DFT results

Task: estimate the r2SCAN+rVV10 result for Fm-3m NiSi2(110) on Fm-3m TiN(100).
Answer: work of separation 1.48 J/m², shortest distance across 2.69 Å and contact potential 1.86 eV

Q: What does r2SCAN+rVV10 give for hexagonal Ta₅N₆(0001)/cubic PrMg₂(111)?
A: The work of separation is 2.54 J/m², the shortest distance across is 2.23 Å and the contact potential is 0.687 eV.

Task: estimate the r2SCAN+rVV10 with HSE06 band edges result for the orthorhombic MgB₇(010)/cubic InP(110) heterointerface.
Answer: valence offset (film less substrate) 0.359 eV and conduction offset (film less substrate) 1.13 eV

Task: estimate the r2SCAN+rVV10 result for Fddd TiSi2(010) on Cmc21 Si2N2O(010).
Answer: shortest distance across 1.81 Å and interface dipole -0.607 eV

Q: What does r2SCAN+rVV10 with HSE06 band edges give for the orthorhombic SrN₆(001)/cubic LiAlSi(100) heterointerface, fit 2?
A: The valence offset (film less substrate) is -2.85 eV and the conduction offset (film less substrate) is 1.60 eV.

Q: What does r2SCAN+rVV10 with HSE06 band edges give for tetragonal Ta₂Si(112) on tetragonal ZrO₂(100), fit 2 (remark: this method failed a lab check: a barrier's change between two metals on one substrate)?
A: The electron barrier is 1.51 eV and the hole barrier is 4.18 eV.

Q: What does r2SCAN+rVV10 with HSE06 band edges give for the tetragonal CaHBr(001)/trigonal Ge₂Sb₂Te₅(0001) heterointerface?
A: The valence offset (film less substrate) is -2.72 eV and the conduction offset (film less substrate) is 2.10 eV.

Q: What does r2SCAN+rVV10 give for tetragonal Cu₂CdSiTe₄(103)/hexagonal GaN(10-10)?
A: The work of separation is 1.15 J/m², the shortest distance across is 1.74 Å and the interface dipole is -0.0461 eV.

Task: estimate the r2SCAN+rVV10 with HSE06 band edges result for the orthorhombic InBr(010)/tetragonal SnF₄(001) heterointerface.
Answer: valence offset (film less substrate) 5.56 eV and conduction offset (film less substrate) 1.32 eV

Task: estimate the r2SCAN+rVV10 result for rhombohedral RbTbS₂(10-14)/tetragonal SnO₂(101), fit 2.
Answer: work of separation 0.937 J/m², shortest distance across 2.31 Å and interface dipole -1.52 eV

Task: estimate the r2SCAN+rVV10 result for monoclinic TaSb₂(20-1)/cubic Cu(110), fit 3.
Answer: work of separation 2.26 J/m², shortest distance across 2.47 Å and contact potential 0.322 eV

Q: What does r2SCAN+rVV10 give for Im-3m Nb(111) on R-3 MnTiO3(0001)?
A: The shortest distance across is 2.15 Å and the interface dipole is 0.872 eV.

Q: What does r2SCAN+rVV10 give for tetragonal TaMoN(001)/cubic NbFeSb(100)?
A: The shortest distance across is 1.86 Å and the interface dipole is -1.16 eV.

Task: estimate the r2SCAN+rVV10 with HSE06 band edges result for I-42d CuAlS2(110) on C2/m As2Te3(201).
Answer: valence offset (film less substrate) -0.389 eV and conduction offset (film less substrate) 2.08 eV

Q: What does r2SCAN+rVV10 give for P4/nmm InBi(001) on Pmc21 AlGaN2(010) [wurtzite (10-10)] (remark: this method failed a lab check: work of separation)?
A: The work of separation is 0.733 J/m².

Task: estimate the r2SCAN+rVV10 with HSE06 band edges result for the cubic Ag₂O(110)/tetragonal BaTiO₃(110) heterointerface.
Answer: valence offset (film less substrate) 1.49 eV and conduction offset (film less substrate) -0.764 eV